Calculated properties

With revPBE, we obtain for the (010) surface of TcO2 (space group P21/c) (9.5 Å film) a work function of 5.5 eV.

Calculations on the (11-20) surface of WSiC2 (space group P3m1) (9.3 Å film) with DFT (PBE) yield a work function of 4.5 eV.

With DFT-LDA, we obtain for a (0001) slab of GaP (space group R-3m) (12.6 Å film) a work function of 4.7 eV. In the lab, GaP (F-43m) shows a work function of 4.7 eV.

With DFT-LDA, we obtain for a (010) film of CoFe<sub>3</sub> (about 8 Å thick ({110} on the underlying cubic axes), with Mn for the outermost Co) a work function of 4.8 eV.

With DFT (PBEsol), we obtain for a (111) slab of Ru (space group Fm-3m) (8.7 Å film) a work function of 5.1 eV. In the lab, Ru (hcp, P63/mmc) shows a work function of 4.68 eV (polycrystal).

With r2SCAN meta-GGA, we obtain for a (11-20) slab of NbZrHfN<sub>3</sub> (space group P3m1) (6.3 Å film) a work function of 2.9 eV.

Calculations on a (110) slab of Fe<sub>3</sub>Si (space group Fm-3m) (3.9 Å film) with DFT (PBEsol) yield a work function of 4.8 eV.

With r2SCAN meta-GGA, we obtain for a (110) slab of ordered NiGa<sub>0.5</sub>Al<sub>0.5</sub> (space group Fm-3m) (8.1 Å film) a work function of 4.8 eV.

With HSE06 hybrid DFT, we obtain for a (110) slab of Al<sub>4</sub>RuOs (space group C2/m) (5.9 Å film) a work function of 4.4 eV.

Calculations on a (0001) slab of hcp Fe (15.4 Å film) with DFT (PBEsol) (remark: doubtful) yield a work function of 5.3 eV. In the lab, Fe (Im-3m) shows a work function of 4.48 eV (thermionic emission).

Calculations on a (10-10) slab of Hf<sub>2</sub>S (space group P6<sub>3</sub>/mmc) (11.7 Å film) with DFT (PBE) yield a work function of 3.9 eV.

With DFT-LDA, we obtain for a (100) slab of orthorhombic NiGe (10.8 Å film) a work function of 4.7 eV.